{"formula": "LuLi4", "sg": "I4/m", "xc": "BEEF-vdW", "formation energy from the elements [eV per atom]": 0.10}
{"formula": "TaRu4Au", "sg": "F-43m", "xc": "RPA@PBEsol", "remark": "doubtful: it includes the strain energy of another functional's geometry", "formation energy from the elements [eV per atom]": 0.24}
{"formula": "Pr2Hf2O5S2", "sg": "I4/mmm", "xc": "mBEEF", "highest spin moment of any atom [μ_B]": 1.910}
{"formula": "Ge5Se7", "sg": "C2/m", "case": "+2% uniaxial strain along [100]", "xc": "PBEsol", "atomic volume [Å3/atom]": 22.1}
{"formula": "Ti3Ni4", "sg": "I4/mmm", "xc": "LDA", "remark": "doubtful: it includes the strain energy of another functional's geometry", "formation energy from the elements [eV per atom]": -0.35}
{"formula": "CoAu4Cu5", "sg": "P3m1", "xc": "r2SCAN", "remark": "doubtful: two programs disagree under PBEsol", "index of refraction n for 589 nm light": 1.583, "index of refraction n for 193 nm light": 1.189}
{"formula": "NaNbTe2", "sg": "P-6m2", "xc": "MGGAC", "remark": "doubtful", "directionally averaged hole effective mass (harmonic mean) [m₀]": 0.539}
{"formula": "rhenium ditelluride (ReTe2)", "sg": "P63/mmc", "xc": "PBEsol", "density of states within about 0.2 eV of the Fermi energy [states/eV per atom]": 0.796}
{"formula": "Nb7Si", "sg": "I4/mmm", "xc": "r2SCAN", "density of states within about 0.2 eV of the Fermi energy [states/eV per atom]": 1.062}
{"formula": "HfV2N", "sg": "Cmmm", "case": "on the lattice of HfTi2N", "xc": "LDA", "density of states within about 0.2 eV of the Fermi energy [states/eV per atom]": 1.242, "average Fermi velocity [10⁵ m/s]": 1.902, "spin polarisation of the electronic states near the Fermi level [%]": 2.80, "highest spin moment of any atom [μ_B]": 0.120}
{"formula": "Y6As2Sb3Bi", "sg": "C2/m", "case": "-1% biaxial strain in the (001) plane", "xc": "PET-OMAD-S (machine-learned potential)", "atomic volume [Å3/atom]": 26.9}
{"formula": "FeCo2Ga", "sg": "Fm-3m", "xc": "PBEsol+DMFT", "maximum dynamically screened moment of a d shell in the paramagnetic state [μ_B]": 2.595, "max. d-shell μ_inst [μ_B]": 2.797}